compound; symmetry; case; theory; remark; relative energy vs. P1 ordering [meV per atom]
Au2N4TeSe; P-1, triclinic; P-1 atomic arrangement with 67% mixed pairs; rev-vdW-DF2; doubtful: the cell isn't fully relaxed; -2.856
Zn2In2GaGe; P-1, triclinic; P-1 atomic arrangement with 33% mixed pairs; HSE06; doubtful: it includes the strain energy of another functional's geometry; 4.072
LiAgHgSnS3Te; Cm; -; r2SCAN; -; 41.16
Cs2H2SSe; P-1, triclinic; P-1 atomic arrangement with 100% mixed pairs; LDA; doubtful: it includes the strain energy of another functional's geometry; -1.040